Q: What does rev-vdW-DF2 give for a bilayer of GaSe-type GaInSe2 (Se-Ga-In-Se from the bottom) on ZrSe2 in AbC BccB stacking (sites lettered from the bottom, anions in capitals, strained to a common lattice) (remark: not checked against measurements; sensitive to the choice of valence shells)?
A: The energy relative to AbC AbbA stacking is 24.08 meV per unit cell and the interlayer distance between facing atomic planes is 3.176 Å.

Q: What does optB86b-vdW give for a bilayer of GaSe-type Ga2SSe (S-Ga-Ga-Se from the bottom) on HfS2 in AbC BccB stacking (stacking order: bottom → top, anions: uppercase, in-plane lattices: strained to match) (remark: not checked against measurements; sensitive to the choice of valence shells)?
A: The energy relative to AbC AbbA stacking is 14.69 meV per unit cell and the interlayer distance between facing atomic planes is 3.121 Å.